DFT results

| Compound | System | Theory | Remark | Result |
|---|---|---|---|---|
| dissociation of adsorbed Ni(CO) into adsorbed Ni and adsorbed CO on the Al-terminated NiAl(100) surface | - | optB88-vdW//rev-vdW-DF2 | the same calculation in rev-vdW-DF2 missed its lab check; the barrier may be too low, as DFT didn't follow the whole path | reaction barrier measured from the adsorbed reactant 1.06 eV |
| reaction Al(EtCp)I2* → AlI2* + (EtCp)* on Al/Ir-terminated IrAl(110) | - | harmonic transition-state theory on optB88-vdW//rev-vdW-DF2 | the same calculation in rev-vdW-DF2 missed its lab check on barriers; an adsorbate's ring lies on the surface, and has nearly left its metal; further bonds break past the saddle | log10 of the rate constant of the forward reaction in s⁻¹ at 200 °C 6.3; log10 of the rate constant of the forward reaction in s⁻¹ at 300 °C 7.5; log10 of the rate constant of the forward reaction in s⁻¹ at 400 °C 8.4 |
| amorphous mixed oxide of indium, gallium and zinc in the atomic proportions 3:2:1 | O atom (bonded to 2 In, 1 Ga and 1 Zn; 2.59 Å from the defect) at interstitial H (charge -1; as a hydroxyl; nearest metals Ga at 2.6 Å, In at 2.7 Å, In at 2.8 Å, In at 3.0 Å and In at 3.4 Å) | DFT-r2SCAN | such values missed their lab check; a learned potential made the glass; it may ionize in a larger cell; metals trap two of the electrons, and in HSE06 such forms are almost never as stable as charge +1 | NQCC C_Q for ¹⁷O -2.63 MHz; quadrupolar asymmetry parameter η$_Q$ 0.59 |
| TaCl$_5$ on F-functionalized α-cristobalite SiO$_2$(101) (4.9 F per nm²) | coverage 0.61 × 10¹⁴ cm⁻², molecular state | HSE06-D3//r2SCAN+rVV10 | not checked against measurements | adsorption energy (negative if bound) -0.64 eV |
| amorphous Ga2O3 | Ga atom (bonded to 4 O; 3.64 Å from the defect) at interstitial H (charge -1; as H on metal; nearest metals Ga at 1.6 Å, Ga at 1.8 Å, Ga at 2.8 Å, Ga at 2.8 Å and Ga at 3.0 Å) | HSE06 on r2SCAN geometries | such values missed their lab check; a learned potential made the glass; usually not the lowest form at this charge; includes a lasting rearrangement of the glass | ⁷¹Ga QCC (C_Q) 19.7 MHz |
| a-SiC:H with 42 at.% H (modeled as Si$_{40}$C$_{44}$H$_{60}$) | reaction Si-CH3 + CH3OH → Si-OCH3 + CH4 of one molecule with one Si-CH3 bond, attack at Si in 4-fold C coordination, breaking a typical 1.88 Å bond to C, which has 3 H and 1 Si nearest neighbors and bond angles of 106°, 108° and 120° with that bond | rev-vdW-DF2 on r2SCAN+rVV10 geometries | not checked against measurements; the glass is a bond-switching model | insertion energy of the intact molecule from the gas phase to a site beside the bond in the empty glass 0.53 eV |
| 1L-ZrS$_2$ on polar 1L-CuInP$_2$Se$_6$ | √3 × √3 R30° on 1 × 1, polar layer strained to fit, switching from the away-from-ZrS$_2$ to the toward-ZrS$_2$ dipole state | optB86b-vdW | not checked against measurements; rough, as the gap is nearly or fully closed; sensitive to the choice of valence shells | energy change per unit area -0.44 meV Å⁻² |
| amorphous mixed oxide of indium, gallium and zinc in the atomic proportions 3:1:1 | O atom (bonded to 4 In; 3.77 Å from the defect) at an O vacancy holding one H (charge -1; as H on metal; the missing O was bonded to 3 In and 1 Ga; nearest metals Ga at 1.6 Å, In at 1.8 Å, In at 2.3 Å, In at 2.7 Å and In at 3.4 Å) | LAK on r2SCAN geometries | such values missed their lab check; a learned potential made the glass; metals trap two of the electrons, and in HSE06 such forms are almost never as stable as charge +1 | NQCC C_Q for ¹⁷O 4.86 MHz |